First-principles data

| Crystal | Theory | Remark | Highest Γ-point phonon frequency [cm-1] |
|---|---|---|---|
| CuAu-ordered Ga2AsP | GGA-PBE | without LO-TO splitting | 331 |